Simulation summary

Task: estimate the ωB97M-V/SMD//B3LYP-D4 result for the aqueous-phase reaction of HF with the cyclic silicon nitride cluster Si(OH)2NH(SiH2NH)3 that breaks the Si–N bond of Si(OH)2-NH (associative attack at 1 molar etchant, with 3 more water molecules included explicitly) (remark: this method missed its lab check; ωB97M-V's Si-N barriers are far below those from measured etch rates).
Answer: Gibbs free energy barrier at 25 °C (largest rise from the reactants or any preceding minimum) 45.0 kJ mol⁻¹, base-10 logarithm of the per-bond Eyring rate in s⁻¹ at 25 °C and an etchant concentration of 1 mol L⁻¹ 4.9 and log k2 (Eyring, per bond, k2 in M⁻¹ s⁻¹, 25 °C, infinite dilution) 4.9

Q: What does ωB97M-V/C-PCM//B3LYP-D4 give for the H3PO4-assisted Si(NHSiH3)2(OH)-NHSiH3 + H2O reaction (aqueous Si–N cleavage, silicon nitride cluster model) (3 additional explicit waters, etchant concentration 1 mol/L, associative mechanism, alternative to the lowest-energy path located) (remark: this method missed its lab check; ωB97M-V's Si-N barriers are far below those from measured etch rates)?
A: The Gibbs free energy barrier at 25 °C (largest rise from the reactants or any preceding minimum) is 74.7 kJ mol⁻¹.

Task: estimate the PBE0-D3(BJ)/SMD//B3LYP-D4 result for the reaction of the OH⁻ anion with GeH(OH)2–SiH3 (model compound for SiGe) that cleaves the Ge–Si linkage in water (associative attack at 1 molar etchant, with 3 more water molecules included explicitly) (remark: this method missed its lab check; ωB97M-V's barriers for Ge and SiGe are far above those from measured etch rates).
Answer: Gibbs free energy barrier at 25 °C (largest rise from the reactants or any preceding minimum) 80.2 kJ mol⁻¹ and base-10 logarithm of the per-bond Eyring rate in s⁻¹ at 25 °C and an etchant concentration of 1 mol L⁻¹ -1.3

Task: estimate the PBE0-D3(BJ)/SMD//B3LYP-D4 result for H3PO4-induced Si–N bond rupture in SiH2(NH2)–NHSiH3 (a model compound for polysilazane or hydrogen-rich nitride) in aqueous media (3 additional explicit waters, etchant concentration 1 mol/L, associative mechanism, alternative to the lowest-energy path located) (remark: this method missed its lab check; ωB97M-V's Si-N barriers are far below those from measured etch rates).
Answer: Gibbs free energy barrier at 25 °C (largest rise from the reactants or any preceding minimum) 32.4 kJ mol⁻¹

Q: What does r²SCAN-D4/SMD//B3LYP-D4 give for the reaction of the OH⁻ anion with SiH2(GeH3)–GeH3 (model compound for SiGe) that cleaves the Si–Ge linkage in water (plus 3 explicit H2O, etchant conc. 1 M, proceeding directly with no adduct on a path other than the lowest found) (remark: this method missed its lab check; ωB97M-V's barriers for Ge and SiGe are far above those from measured etch rates)?
A: The Gibbs free energy barrier at 25 °C (largest rise from the reactants or any preceding minimum) is 56.8 kJ mol⁻¹.

Q: What does r²SCAN-D4/SMD//B3LYP-D4 give for the aqueous cleavage of the Sn-O bond of Sn(OH)3-OZn(OH)(H2O)2 (a cluster model of an oxide of In, Ga, Zn or Sn, such as IGZO or ITO) by F⁻ (3 additional explicit water molecules, 1 M etchant, pathway in which the metal first binds the incoming group) (remark: this method missed its lab check; the metal has fewer neighbors than in many solids, so may react far more easily than its film; the metal may hold too few waters; ωB97M-V's barriers on metals are below measured ones; forms with a further bridge, which can be much lower, were left out)?
A: The Gibbs free energy barrier at 25 °C (largest rise from the reactants or any preceding minimum) is 56.0 kJ mol⁻¹ and the base-10 logarithm of the per-bond Eyring rate in s⁻¹ at 25 °C and an etchant concentration of 1 mol L⁻¹ is 3.0.

Q: What does LC-ωPBE-D3(BJ)/SMD//B3LYP-D4 give for H3PO4 attack on a SiF3-OSi(OSiH3)3 cluster representing SiO2 with Si–O bond rupture in aqueous medium (3 additional explicit waters, etchant concentration 1 mol/L, associative mechanism, alternative to the lowest-energy path located) (remark: this method missed its lab check)?
A: The Gibbs free energy barrier at 25 °C (largest rise from the reactants or any preceding minimum) is 55.9 kJ mol⁻¹.

Task: estimate the DLPNO-CCSD(T)/CBS//B3LYP-D4 plus ωB97M-V/SMD solvation result for the reaction in which H2O2 in water oxidizes the germanium–silicon bond of the SiGe model cluster Ge(SiH3)(OH)2-SiH3 (1 further explicit water, etchant at 1 mol/L, multistep oxidation) (remark: this method missed its lab check; ωB97M-V's barriers for Ge and SiGe are far above those from measured etch rates).
Answer: Gibbs free energy barrier at 25 °C (largest rise from the reactants or any preceding minimum) 106.4 kJ mol⁻¹ and base-10 logarithm of the per-bond Eyring rate in s⁻¹ at 25 °C and an etchant concentration of 1 mol L⁻¹ -5.8

Task: estimate the ωB97M-V/SMD//B3LYP-D4 result for Si–C bond cleavage in the SiC or SiCO cluster model Si(CH2SiH3)(OH)2-CH2SiH3 by HF2⁻ in aqueous solution (associative attack at 1 molar etchant, with 3 more water molecules included explicitly) (remark: this method missed its lab check).
Answer: Gibbs free energy barrier at 25 °C (largest rise from the reactants or any preceding minimum) 148.1 kJ mol⁻¹, base-10 logarithm of the per-bond Eyring rate in s⁻¹ at 25 °C and an etchant concentration of 1 mol L⁻¹ -13.1 and log k2 (Eyring, per bond, k2 in M⁻¹ s⁻¹, 25 °C, infinite dilution) -13.1

Q: What does PBE0-D3(BJ)/SMD//B3LYP-D4 give for the aqueous cleavage of the Sc-N bond of Sc(OH)2(H2O)-NHSc(OH)2(H2O) (a cluster model of ScN) by H2O2 (keeping its O-O bond) (3 further explicit waters, etchant at 1 mol/L, an alternative to the lowest path found, a path on which the metal first binds the new group) (remark: this method missed its lab check; the metal has fewer neighbors than in many solids, so may react far more easily than its film; the metal may hold too few waters; ωB97M-V's barriers on metals are below measured ones; forms with a further bridge, which can be much lower, were left out)?
A: The Gibbs free energy barrier at 25 °C (largest rise from the reactants or any preceding minimum) is 51.9 kJ mol⁻¹.

Task: estimate the LC-ωPBE-D3(BJ)/SMD//B3LYP-D4 result for the reaction of aqueous HF with Si(GeH3)2F-H (a cluster model of SiGe) that breaks the Si-H bond (associative attack at 1 molar etchant, with 3 more water molecules included explicitly) (remark: this method missed its lab check).
Answer: Gibbs free energy barrier at 25 °C (largest rise from the reactants or any preceding minimum) 67.2 kJ mol⁻¹ and base-10 logarithm of the per-bond Eyring rate in s⁻¹ at 25 °C and an etchant concentration of 1 mol L⁻¹ 1.0

Task: estimate the PBE0-D3(BJ)/SMD//B3LYP-D4 result for the aqueous reaction of the F⁻ ion with B(OH)F-OSi(OH)3 (a cluster representing borosilicate glass) that breaks the B-O bond (associative attack at 1 molar etchant, with 3 more water molecules included explicitly) (remark: this method missed its lab check; rough, as its top isn't a saddle).
Answer: Gibbs free energy barrier at 25 °C (largest rise from the reactants or any preceding minimum) 92.3 kJ mol⁻¹ and base-10 logarithm of the per-bond Eyring rate in s⁻¹ at 25 °C and an etchant concentration of 1 mol L⁻¹ -3.4

Task: estimate the PBE0-D3(BJ)/SMD//B3LYP-D4 result for the aqueous cleavage of the Si-N bond of Si(NH2)3-NH2 (a cluster model of silicon nitride) by water (helped by ethylenediamine) (3 further explicit waters, etchant at 1 mol/L, associative path) (remark: this method missed its lab check; ωB97M-V's Si-N barriers are far below those from measured etch rates).
Answer: Gibbs free energy barrier at 25 °C (largest rise from the reactants or any preceding minimum) 51.0 kJ mol⁻¹ and base-10 logarithm of the per-bond Eyring rate in s⁻¹ at 25 °C and an etchant concentration of 1 mol L⁻¹ 3.9

Task: estimate the ωB97M-V/C-PCM//B3LYP-D4 result for low-k OSG Si-O scission by HF with HCl (aqueous, cluster model Si(CH3)3-OSiH3) (3 more waters included explicitly, 1 mol dm⁻³ etchant with its components already associated, proceeds directly with no adduct) (remark: this method missed its lab check).
Answer: Gibbs free energy barrier at 25 °C (largest rise from the reactants or any preceding minimum) 80.8 kJ mol⁻¹ and per-bond log10 TST rate (rate in s⁻¹) for 1 M preassociated etchant at T = 25 °C -1.4

Q: What does ωB97M-V/SMD//B3LYP-D4 give for Si–H bond oxidation in SiH2F-H by aqueous HO2⁻ (stepwise oxidative pathway, 1 M etchant, 3 added explicit waters) (remark: this method missed its lab check; probably too high, as this functional overestimates saddles with a long O-O bond)?
A: The Gibbs free energy barrier at 25 °C (largest rise from the reactants or any preceding minimum) is 73.0 kJ mol⁻¹, the base-10 logarithm of the per-bond Eyring rate in s⁻¹ at 25 °C and an etchant concentration of 1 mol L⁻¹ is 0.0 and the log k2 (Eyring, per bond, k2 in M⁻¹ s⁻¹, 25 °C, infinite dilution) is 6.3.

Task: estimate the r²SCAN-D4/SMD//B3LYP-D4 result for the attack of HF2⁻, accompanied by NH4⁺, that cleaves the Zr–O bond of Zr(OH)3-OZr(OH)3 (a molecular model of ZrO2) in water (route starting with metal binding of the new group, in 1 M pre-associated etchant with 3 extra explicit solvent waters) (remark: this method missed its lab check; rough, as its top isn't a saddle; the metal has fewer neighbors than in many solids, so may react far more easily than its film; the metal may hold too few waters; ωB97M-V's barriers on metals are below measured ones; forms with a further bridge, which can be much lower, were left out).
Answer: Gibbs free energy barrier at 25 °C (largest rise from the reactants or any preceding minimum) 47.6 kJ mol⁻¹ and per-bond log10 TST rate (rate in s⁻¹) for 1 M preassociated etchant at T = 25 °C 4.4

Q: What does ωB97M-V/SMD//B3LYP-D4 give for the aqueous cleavage of the Si-N bond of Si(NH2)3-N(SiH3)2 (a cluster model of silicon nitride) by water (helped by H2SO4) (3 further explicit waters, etchant at 1 mol/L, its parts already together, associative path) (remark: this method missed its lab check; probably overstates the barrier, as another protonated group would leave first; ωB97M-V's Si-N barriers are far below those from measured etch rates)?
A: The effective activation Gibbs energy at 25 °C (maximum rise above the lowest preceding minimum, reactants and off-path minima included) is 89.3 kJ mol⁻¹ and the per-bond log10 TST rate (rate in s⁻¹) for 1 M preassociated etchant at T = 25 °C is -2.9.

Task: estimate the DLPNO-CCSD(T)/CBS//B3LYP-D4 plus ωB97M-V/SMD solvation result for water-induced Si–C bond rupture in a low-κ organosilicate modeled as a SiF3-CH3 cluster in aqueous solution (associative reaction in pure water with 4 more waters included explicitly, alternative to the lowest route found) (remark: this method missed its lab check).
Answer: Gibbs free energy barrier at 25 °C (largest rise from the reactants or any preceding minimum) 168.3 kJ mol⁻¹

Task: estimate the ωB97M-V/C-PCM//B3LYP-D4 result for the reaction in water in which peracetic acid oxidizes the Si–Si bond of Si(SiH3)3–SiH3 (a molecular model of silicon) (extra explicit H2O: 3, etchant: 1 mol/L, mechanism: one-step oxidation) (remark: this method missed its lab check).
Answer: Gibbs free energy barrier at 25 °C (largest rise from the reactants or any preceding minimum) 127.4 kJ mol⁻¹ and base-10 logarithm of the per-bond Eyring rate in s⁻¹ at 25 °C and an etchant concentration of 1 mol L⁻¹ -9.5

Q: What does DLPNO-CCSD(T)/CBS//B3LYP-D4 plus ωB97M-V/SMD solvation give for the aqueous oxidation of the Si-Si bond of SiH2(SiH3)-SiH3 (a cluster model of silicon) by HOCl (3 further explicit waters, etchant at 1 mol/L, one-step oxidation) (remark: this method missed its lab check)?
A: The Gibbs free energy barrier at 25 °C (largest rise from the reactants or any preceding minimum) is 118.2 kJ mol⁻¹ and the base-10 logarithm of the per-bond Eyring rate in s⁻¹ at 25 °C and an etchant concentration of 1 mol L⁻¹ is -7.9.

Q: What does ωB97M-V/SMD//B3LYP-D4 give for the aqueous-phase H2O2/NH3 oxidation of the Si–Si bond in a SiH2(SiH3)-SiH3 cluster representing silicon (3 further explicit waters, etchant at 1 mol/L, its parts already together, an alternative to the lowest path found, one-step oxidation) (remark: this method missed its lab check)?
A: The Gibbs free energy barrier at 25 °C (largest rise from the reactants or any preceding minimum) is 87.5 kJ mol⁻¹.

Q: What does ωB97M-V/C-PCM//B3LYP-D4 give for the aqueous oxidation of the Si-Si bond of Si(OH)-Si at a corner of a ten-atom cage cut from silicon and capped with H, as on a (111) face (a cluster model of silicon) by HO2⁻ (3 further explicit waters, etchant at 1 mol/L, multistep oxidation) (remark: this method missed its lab check)?
A: The Gibbs free energy barrier at 25 °C (largest rise from the reactants or any preceding minimum) is 40.1 kJ mol⁻¹ and the base-10 logarithm of the per-bond Eyring rate in s⁻¹ at 25 °C and an etchant concentration of 1 mol L⁻¹ is 5.8.

Task: estimate the DLPNO-CCSD(T)/CBS//B3LYP-D4 plus ωB97M-V/SMD solvation result for the aqueous cleavage of the Si-O bond of Si(OH)3-OCH3 (a cluster model of deposited SiO2) by HF2⁻ (associative attack at 1 molar etchant, with 3 more water molecules included explicitly) (remark: this method missed its lab check).
Answer: Gibbs free energy barrier at 25 °C (largest rise from the reactants or any preceding minimum) 60.6 kJ mol⁻¹ and base-10 logarithm of the per-bond Eyring rate in s⁻¹ at 25 °C and an etchant concentration of 1 mol L⁻¹ 2.2

Task: estimate the ωB97M-V/SMD//B3LYP-D4 result for the aqueous cleavage of the Hf-O bond of Hf(OH)3-OY(OH)2(H2O) (a cluster model of doped or mixed HfO2) by OH⁻ (explicit solvation by 3 extra waters, 1 molar etchant, hydrolytic mechanism) (remark: this method missed its lab check; the metal has fewer neighbors than in many solids, so may react far more easily than its film; the metal may hold too few waters; ωB97M-V's barriers on metals are below measured ones; forms with a further bridge, which can be much lower, were left out).
Answer: Gibbs free energy barrier at 25 °C (largest rise from the reactants or any preceding minimum) 63.5 kJ mol⁻¹ and base-10 logarithm of the per-bond Eyring rate in s⁻¹ at 25 °C and an etchant concentration of 1 mol L⁻¹ 1.7